Relaxed structures from a DFT study of O on P's site at the In core of the 30° Shockley partial in InP (F-43m)

They can include metastable forms and reference structures, such as a clean host or a free molecule. Learned potentials proposed many of the starting structures, and made any amorphous part.

The defect in the perfect supercell (In288OP287, net moment 1 μB), relaxed in r2SCAN:
576
Lattice="21.7031 -20.4618 0 21.7031 20.4618 0 0 0 16.707" pbc="T T T"
P 21.697 -17.909 -0.002
P 16.88 -14.498 -0.001
P 24.113 -14.496 -0.001
In 19.291 -13.643 -0.001
In 26.525 -13.641 -0.002
P 12.058 -11.085 0
P 19.292 -11.085 -0.001
P 26.529 -11.083 -0.001
In 14.469 -10.23 0
In 21.703 -10.231 -0.001
P 14.469 -7.672 0
P 21.704 -7.672 0
In 9.646 -6.821 0
In 16.881 -6.818 0
In 24.116 -6.82 0
P 9.644 -4.262 0
P 16.882 -4.26 0
P 24.122 -4.262 0
In 4.815 -3.412 -0.001
In 12.056 -3.408 0
In 19.294 -3.407 0
In 26.535 -3.411 0.001
P 4.819 -0.853 -0.001
P 26.53 -0.854 -0.001
P 12.056 -0.85 0
P 19.292 -0.849 0
In 7.231 0.002 -0.001
In 14.468 0.005 0
In 21.705 0.001 0
P 7.233 2.56 -0.001
P 14.467 2.564 -0.001
P 21.704 2.559 0
P 28.94 2.554 -0.001
In 9.645 3.417 -0.001
In 16.878 3.419 -0.001
In 24.116 3.409 0
In 31.353 3.401 0.001
P 9.647 5.976 -0.001
P 24.116 5.967 0
P 31.352 5.96 0
In 19.291 6.824 -0.001
In 26.528 6.818 0.001
In 33.761 6.818 0
P 19.291 9.382 -0.001
P 26.527 9.376 0
In 21.703 10.231 0
In 28.939 10.227 0
P 21.7 12.788 -0.001
P 28.938 12.786 0
In 16.872 13.646 0.003
In 24.112 13.64 -0.001
P 34.965 -4.262 2.02
In 20.496 -17.052 2.088
P 20.497 -14.494 2.088
P 27.73 -14.494 2.087
In 15.675 -13.644 2.087
In 22.909 -13.641 2.087
P 15.675 -11.085 2.087
P 22.911 -11.082 2.087
P 30.143 -11.082 2.088
In 10.852 -10.232 2.089
In 18.086 -10.23 2.088
In 25.323 -10.23 2.087
In 32.552 -10.224 2.089
P 10.852 -7.674 2.089
P 18.087 -7.671 2.088
P 25.326 -7.671 2.087
P 32.557 -7.669 2.085
In 13.263 -6.819 2.088
In 20.499 -6.818 2.088
In 27.738 -6.819 2.087
In 34.97 -6.814 2.087
P 6.023 -4.265 2.088
P 13.263 -4.261 2.089
P 20.502 -4.26 2.089
P 27.768 -4.262 2.075
In 8.436 -3.41 2.088
In 15.675 -3.407 2.089
In 22.916 -3.41 2.089
In 30.195 -3.416 2.06
In 37.373 -3.417 2.087
P 1.196 -0.855 2.085
P 8.437 -0.852 2.087
P 22.912 -0.852 2.089
P 30.155 -0.861 2.078
P 37.375 -0.857 2.084
P 15.674 -0.848 2.088
In 3.61 -0.003 2.086
In 10.849 0.003 2.087
In 18.086 0.005 2.089
In 25.325 -0.001 2.088
In 32.577 -0.047 2.06
In 39.782 -0.001 2.089
P 32.566 2.523 2.075
P 3.613 2.556 2.087
P 10.85 2.562 2.087
P 18.084 2.564 2.088
P 25.323 2.556 2.089
P 39.788 2.557 2.088
In 6.025 3.41 2.087
In 13.261 3.418 2.087
In 20.498 3.412 2.089
In 27.735 3.406 2.088
In 34.967 3.404 2.087
P 13.261 5.978 2.085
P 20.497 5.97 2.088
P 27.734 5.964 2.089
P 34.967 5.962 2.087
In 8.439 6.822 2.088
In 15.667 6.845 2.08
In 22.909 6.82 2.089
In 30.147 6.814 2.089
P 15.66 9.408 2.069
P 22.909 9.378 2.089
P 30.145 9.373 2.089
In 18.08 10.235 2.085
In 25.321 10.229 2.089
P 18.081 12.793 2.086
P 25.318 12.787 2.088
In 20.492 13.644 2.085
In 27.731 13.638 2.088
P 20.465 16.201 2.069
In 22.884 17.049 2.08
In 33.77 -3.417 4.143
P 21.702 -17.904 4.176
In 24.113 -17.052 4.176
P 16.882 -14.493 4.176
P 24.114 -14.494 4.176
In 19.293 -13.639 4.176
In 26.525 -13.642 4.176
P 12.059 -11.087 4.176
P 19.293 -11.081 4.176
P 26.526 -11.084 4.176
In 14.47 -10.231 4.176
In 21.705 -10.228 4.176
In 28.937 -10.232 4.176
P 14.47 -7.672 4.176
P 21.707 -7.67 4.176
P 28.94 -7.675 4.176
In 9.645 -6.822 4.177
In 16.882 -6.818 4.177
In 24.12 -6.819 4.176
In 31.352 -6.825 4.174
P 9.642 -4.263 4.177
P 16.883 -4.259 4.177
P 24.133 -4.261 4.173
P 31.36 -4.268 4.17
P 38.577 -4.262 4.176
In 4.811 -3.413 4.174
In 12.054 -3.409 4.177
In 19.296 -3.406 4.178
In 26.552 -3.414 4.167
P 4.817 -0.854 4.175
P 12.055 -0.85 4.176
P 26.537 -0.856 4.173
P 33.769 -0.861 4.171
P 40.992 -0.853 4.176
P 19.293 -0.847 4.178
In -0.003 0 4.176
In 7.229 -0.001 4.176
In 14.467 0.005 4.176
In 21.707 0.001 4.178
In 28.951 -0.009 4.171
In 36.177 -0.001 4.174
P 28.945 2.549 4.174
P 7.231 2.557 4.176
P 14.466 2.564 4.175
P 21.704 2.559 4.178
P 36.175 2.556 4.176
In 9.643 3.411 4.176
In 16.876 3.422 4.174
In 24.117 3.409 4.178
In 31.362 3.388 4.167
In 38.585 3.411 4.176
P 9.644 5.968 4.176
P 16.873 5.982 4.17
P 24.115 5.967 4.178
P 31.355 5.95 4.173
In 12.054 6.824 4.176
In 19.288 6.825 4.175
In 26.528 6.817 4.178
In 33.763 6.816 4.176
P 12.055 9.381 4.176
P 19.287 9.382 4.174
P 26.526 9.375 4.178
In 14.465 10.236 4.174
In 21.7 10.233 4.175
In 28.939 10.225 4.178
P 14.465 12.794 4.176
P 21.698 12.791 4.174
P 28.936 12.784 4.178
In 16.877 13.643 4.176
In 24.11 13.641 4.175
P 24.099 16.199 4.17
In 19.285 17.052 4.174
In 20.497 -17.05 6.265
P 20.497 -14.492 6.265
P 27.73 -14.495 6.265
In 15.676 -13.64 6.265
In 22.909 -13.64 6.265
P 15.676 -11.082 6.265
P 22.909 -11.082 6.265
P 30.142 -11.084 6.265
In 10.853 -10.234 6.265
In 18.088 -10.228 6.265
In 25.321 -10.23 6.265
P 10.852 -7.675 6.265
P 18.089 -7.67 6.265
P 25.324 -7.672 6.265
P 32.555 -7.674 6.265
In 13.263 -6.82 6.265
In 20.501 -6.817 6.265
In 27.736 -6.822 6.265
In 34.964 -6.815 6.265
P 6.017 -4.264 6.265
P 13.262 -4.261 6.265
P 20.509 -4.258 6.265
P 27.746 -4.265 6.265
P 34.96 -4.259 6.265
In 8.431 -3.412 6.265
In 15.675 -3.406 6.265
In 22.926 -3.41 6.265
In 30.158 -3.415 6.265
In 37.371 -3.41 6.265
P 1.202 -0.853 6.265
P 8.435 -0.854 6.265
P 22.917 -0.852 6.265
P 30.152 -0.859 6.265
P 37.379 -0.853 6.265
P 15.673 -0.847 6.265
In 3.613 -0.001 6.265
In 10.847 0 6.265
In 18.084 0.009 6.265
In 25.331 -0.005 6.265
In 32.565 -0.012 6.265
In 39.789 0.001 6.265
P 32.562 2.546 6.265
P 3.615 2.557 6.265
P 10.848 2.558 6.265
P 18.081 2.569 6.265
P 25.327 2.553 6.265
P 39.789 2.558 6.265
In 6.027 3.409 6.265
In 13.26 3.414 6.265
In 20.496 3.414 6.265
In 27.741 3.402 6.265
In 34.97 3.407 6.265
P 13.26 5.971 6.265
P 20.494 5.972 6.265
P 27.736 5.96 6.265
P 34.969 5.965 6.265
In 8.438 6.82 6.265
In 15.671 6.827 6.265
In 22.907 6.822 6.265
In 30.151 6.804 6.265
P 15.67 9.385 6.265
P 22.905 9.38 6.265
P 30.147 9.366 6.265
In 10.85 10.231 6.265
In 18.083 10.233 6.265
In 25.318 10.23 6.265
P 18.083 12.79 6.265
P 25.316 12.789 6.265
In 20.494 13.642 6.265
In 27.728 13.639 6.265
P 20.49 16.2 6.265
In 22.902 17.05 6.265
P 21.702 -17.904 8.353
In 24.113 -17.052 8.354
P 16.882 -14.493 8.353
P 24.114 -14.494 8.354
In 19.293 -13.639 8.354
In 26.525 -13.642 8.354
P 12.059 -11.087 8.353
P 19.293 -11.081 8.354
P 26.526 -11.084 8.353
In 14.47 -10.231 8.354
In 21.705 -10.228 8.354
In 28.937 -10.232 8.353
P 14.47 -7.672 8.353
P 21.707 -7.67 8.354
P 28.94 -7.675 8.354
In 9.645 -6.822 8.353
In 16.882 -6.818 8.353
In 24.12 -6.819 8.354
In 31.352 -6.825 8.355
P 9.642 -4.263 8.352
P 16.883 -4.259 8.352
P 24.133 -4.261 8.357
P 31.36 -4.268 8.359
P 38.577 -4.262 8.354
In 4.811 -3.413 8.356
In 12.054 -3.409 8.353
In 19.297 -3.406 8.351
In 26.551 -3.414 8.363
In 33.77 -3.417 8.386
P 4.817 -0.854 8.355
P 12.055 -0.85 8.354
P 26.537 -0.856 8.356
P 33.769 -0.862 8.359
P 40.992 -0.853 8.354
P 19.293 -0.847 8.352
In -0.003 0 8.354
In 7.229 -0.001 8.354
In 14.466 0.005 8.354
In 21.707 0.001 8.352
In 28.951 -0.009 8.358
In 36.177 -0.002 8.356
P 28.945 2.549 8.356
P 7.231 2.557 8.354
P 14.466 2.564 8.354
P 21.704 2.559 8.352
P 36.175 2.556 8.354
In 9.643 3.411 8.354
In 16.876 3.422 8.356
In 24.118 3.409 8.351
In 31.362 3.388 8.363
In 38.585 3.411 8.353
P 9.644 5.968 8.354
P 16.873 5.983 8.36
P 24.116 5.967 8.352
P 31.355 5.95 8.357
In 12.054 6.823 8.354
In 19.288 6.825 8.354
In 26.529 6.817 8.352
In 33.763 6.816 8.354
P 12.055 9.381 8.354
P 19.287 9.382 8.355
P 26.526 9.375 8.352
In 14.465 10.237 8.356
In 21.7 10.233 8.355
In 28.939 10.225 8.351
P 14.465 12.794 8.354
P 21.697 12.791 8.356
P 28.937 12.784 8.352
In 16.877 13.643 8.353
In 24.11 13.641 8.354
P 24.099 16.199 8.36
In 19.285 17.052 8.356
In 20.496 -17.052 10.442
P 20.497 -14.494 10.442
P 27.73 -14.494 10.442
In 15.675 -13.644 10.442
In 22.909 -13.641 10.442
P 15.675 -11.085 10.442
P 22.911 -11.082 10.442
P 30.143 -11.082 10.442
In 10.852 -10.232 10.441
In 18.087 -10.23 10.442
In 25.323 -10.23 10.443
In 32.552 -10.224 10.44
P 10.852 -7.674 10.441
P 18.087 -7.671 10.442
P 25.326 -7.671 10.443
P 32.557 -7.669 10.445
In 13.263 -6.819 10.441
In 20.499 -6.818 10.441
In 27.738 -6.819 10.443
In 34.97 -6.814 10.443
P 6.023 -4.265 10.442
P 13.263 -4.261 10.441
P 20.502 -4.26 10.441
In 8.436 -3.41 10.442
In 15.675 -3.407 10.441
In 22.916 -3.41 10.44
In 37.373 -3.416 10.443
P 1.196 -0.855 10.445
P 8.437 -0.852 10.442
P 22.913 -0.852 10.441
P 37.375 -0.856 10.445
P 15.674 -0.848 10.441
In 3.609 -0.003 10.443
In 10.849 0.003 10.442
In 18.086 0.005 10.441
In 25.325 -0.001 10.441
In 39.783 -0.001 10.44
P 3.613 2.556 10.443
P 10.85 2.562 10.443
P 18.084 2.564 10.442
P 25.323 2.556 10.441
P 39.788 2.557 10.442
In 6.025 3.41 10.442
In 13.261 3.419 10.443
In 20.498 3.412 10.441
In 27.735 3.406 10.441
In 34.967 3.404 10.443
P 13.261 5.978 10.445
P 20.497 5.97 10.441
P 27.734 5.964 10.441
P 34.967 5.962 10.443
In 8.439 6.822 10.442
In 15.667 6.845 10.45
In 22.91 6.82 10.44
In 30.147 6.814 10.44
P 22.909 9.378 10.441
P 30.145 9.373 10.441
In 18.081 10.235 10.445
In 25.321 10.229 10.441
P 18.08 12.793 10.444
P 25.318 12.787 10.441
In 20.491 13.644 10.445
In 27.731 13.638 10.441
P 27.768 -4.262 10.454
P 34.965 -4.262 10.509
In 30.195 -3.416 10.47
P 30.155 -0.861 10.451
In 32.577 -0.047 10.469
P 32.566 2.523 10.454
P 15.66 9.409 10.46
P 20.464 16.201 10.461
In 22.884 17.049 10.45
P 21.696 -17.909 12.531
In 24.109 -17.054 12.531
P 16.88 -14.498 12.531
P 24.113 -14.496 12.531
In 19.291 -13.644 12.531
In 26.525 -13.641 12.531
P 12.058 -11.085 12.53
P 19.292 -11.085 12.53
P 26.529 -11.083 12.531
In 14.469 -10.23 12.53
In 21.703 -10.231 12.53
In 28.941 -10.229 12.532
P 14.469 -7.672 12.53
P 21.704 -7.672 12.53
P 28.942 -7.671 12.531
In 9.646 -6.821 12.53
In 16.881 -6.818 12.53
In 24.117 -6.82 12.53
In 31.35 -6.817 12.536
P 9.644 -4.262 12.53
P 16.882 -4.26 12.53
P 24.122 -4.262 12.53
In 4.815 -3.412 12.53
In 12.056 -3.408 12.53
In 19.294 -3.407 12.529
In 26.535 -3.411 12.528
P 4.819 -0.853 12.531
P 26.53 -0.854 12.53
P 40.978 -0.859 12.531
P 12.056 -0.85 12.53
P 19.292 -0.849 12.53
In 7.231 0.002 12.53
In 14.468 0.005 12.53
In 21.705 0.001 12.529
In 28.942 -0.004 12.534
In 36.168 -0.003 12.535
In 43.393 -0.006 12.533
P 7.233 2.56 12.531
P 14.467 2.564 12.53
P 21.704 2.559 12.529
P 28.94 2.554 12.53
P 36.171 2.552 12.532
In 9.645 3.417 12.531
In 16.878 3.419 12.53
In 24.116 3.409 12.529
In 31.353 3.401 12.528
In 38.582 3.405 12.532
P 9.647 5.977 12.531
P 16.877 5.979 12.531
P 24.116 5.967 12.529
P 31.352 5.96 12.529
In 12.057 6.835 12.533
In 19.291 6.824 12.53
In 26.528 6.818 12.529
In 33.761 6.818 12.53
P 12.057 9.396 12.531
P 19.291 9.382 12.53
P 26.527 9.376 12.529
In 21.703 10.231 12.53
In 28.939 10.227 12.529
P 21.7 12.788 12.53
P 28.938 12.786 12.53
In 16.873 13.647 12.527
In 24.112 13.64 12.53
P 24.104 16.198 12.531
P 31.42 -4.265 12.57
P 38.508 -4.263 12.569
P 33.785 -0.92 12.57
In 14.453 10.284 12.553
P 14.444 12.859 12.569
In 19.236 17.048 12.554
In 33.882 -3.497 12.729
In 20.48 -17.069 14.618
P 20.491 -14.507 14.618
P 27.739 -14.484 14.618
In 15.675 -13.642 14.618
In 22.902 -13.648 14.618
P 15.675 -11.084 14.618
P 22.907 -11.088 14.618
P 30.166 -11.056 14.618
In 10.852 -10.232 14.618
In 18.086 -10.23 14.618
In 25.319 -10.233 14.618
In 32.581 -10.18 14.618
P 10.852 -7.674 14.618
P 18.087 -7.672 14.618
P 25.321 -7.675 14.618
P 32.599 -7.606 14.619
In 13.263 -6.819 14.618
In 20.499 -6.819 14.618
In 27.733 -6.822 14.618
In 34.963 -6.564 14.618
P 6.024 -4.264 14.618
P 13.263 -4.261 14.618
P 20.501 -4.26 14.618
P 27.739 -4.264 14.618
O 34.965 -4.264 14.618
In 37.134 -3.495 14.618
In 8.436 -3.41 14.618
In 15.675 -3.407 14.618
In 22.914 -3.41 14.618
In 30.15 -3.418 14.618
P 1.199 -0.854 14.618
P 8.438 -0.851 14.618
P 22.91 -0.852 14.618
P 30.151 -0.858 14.618
P 37.328 -0.918 14.618
P 15.674 -0.849 14.618
In 3.612 0 14.618
In 10.85 0.003 14.618
In 18.086 0.005 14.618
In 25.323 -0.001 14.618
In 32.564 -0.005 14.618
In 39.749 -0.044 14.618
P 39.771 2.526 14.618
P 3.617 2.559 14.618
P 10.851 2.562 14.618
P 18.084 2.564 14.618
P 25.322 2.557 14.618
P 32.558 2.55 14.618
In 6.029 3.417 14.618
In 13.262 3.418 14.618
In 20.498 3.412 14.618
In 27.734 3.408 14.618
In 34.967 3.408 14.618
P 13.262 5.977 14.618
P 20.498 5.97 14.618
P 27.733 5.966 14.618
P 34.967 5.966 14.618
In 8.448 6.842 14.618
In 15.671 6.837 14.618
In 22.91 6.82 14.618
In 30.146 6.815 14.618
P 15.671 9.397 14.618
P 22.909 9.378 14.618
P 30.145 9.374 14.618
In 18.087 10.238 14.618
In 25.322 10.229 14.618
P 18.079 12.794 14.618
P 25.32 12.787 14.618
In 20.491 13.638 14.618
In 27.731 13.639 14.618
P 20.479 16.196 14.618
In 22.894 17.05 14.618
In 33.882 -3.497 16.506
In 24.109 -17.054 16.705
In 28.941 -10.229 16.705
P 28.942 -7.672 16.705
In 31.349 -6.817 16.702
P 31.42 -4.264 16.667
P 38.509 -4.263 16.668
P 33.785 -0.92 16.667
P 40.979 -0.859 16.705
In 28.942 -0.004 16.702
In 36.168 -0.002 16.701
In 43.393 -0.006 16.704
P 36.172 2.553 16.705
In 38.583 3.405 16.705
P 16.877 5.979 16.705
In 12.057 6.835 16.704
P 12.057 9.396 16.705
In 14.453 10.284 16.683
P 14.443 12.859 16.668
P 24.104 16.198 16.705
In 19.237 17.048 16.683
